First-principles data

Compound & Symmetry & Theory & Calculated volume deformation potential a$_{V}$ of the bandgap [eV] & dE_g/dP [meV per GPa] & Calculated volume deformation potential of the minimum direct band gap [eV] \\
\hline
Cs$_{3}$RhF$_{6}$ & Fm$\bar{3}$m & r²SCAN & -1.23 & 34.3 & -1.52 \\
Rb$_{3}$AuC$_{4}$ & R$\bar{3}$m & r²SCAN & 2.42 & -132.5 & 1.34 \\
Ag$_{2}$Pb$_{3}$Se$_{4}$ & R$\bar{3}$m & r²SCAN+rVV10 & 1.25 & -21.4 & 1.00 \\